| formula | space group | functional | result |
|---|---|---|---|
| Co2NbO24P6Ti3 | R3 | r²SCAN+U | electrons per atom (filled shells, P 3p) 1.0; band centre from the valence band top (filled shells, P 3p) -7.79 eV; electrons per atom (filled shells, O 2p) 5.0; band centre from the valence band top (filled shells, O 2p) -5.55 eV |
| BaNiCuSi | P-6m2 | DFT-r2SCAN | electrons per atom (filled shells, Si 3p) 3.7; band centre from the Fermi level (filled shells, Si 3p) -3.17 eV |